Simulation summary

Compound & Space group & Method & B$_0$ [GPa] \\
\hline
CsAg$_2$Bi & Pmmn, No. 59 & HSE & 19 \\
Be$_2$Hg$_4$Te$_5$Se & Cm, No. 8 & MACE-MPA-0+D3(BJ) (machine-learned potential) & 48 \\
Rb$_4$TlBr$_5$ & I4, No. 79 & HSE12s & 14 \\
TiSi$_4$C$_5$ & Imm2, No. 44 & PET-OMat-S (machine-learned potential) & 192 \\
Ba3SeTe2 & Immm & PET-MAD-S 1.6 (machine-learned potential) & 33 \\
KNaZn$_2$Sb$_2$ & P-3m1, No. 164 & SOGGA & 28 \\
GePbS$_4$ & I-4, No. 82 & GGA-PBEsol & 14 \\
AuSbF$_6$ & R-3, No. 148 & HSE & 4 \\
Hf$_2$PdSi$_2$ & Immm, No. 71 & HSE & 171 \\
Eu$_3$Bi$_2$ & P-3m1, No. 164 & HSE & 29 \\
LiMnBr$_4$ & I-4, No. 82 & r²SCAN & 6 \\
Hg2Zn2Se3Te & Pm & GGA-PBEsol & 53 \\
Ga$_7$As$_5$Sb$_2$ & I-4m2, No. 119 & GGA-PBEsol & 63 \\
LaIn$_2$Al & P4/mmm, No. 123 & vdW-DF2 & 39 \\
barium yttrium oxide & Fd-3m, No. 227 & MACE-MPA-0 (machine-learned potential) & 101 \\
B$_7$P$_2$As$_3$Sb$_2$ & R3m, No. 160 & PET-OMAD-S+D3(BJ) (machine-learned potential) & 135 \\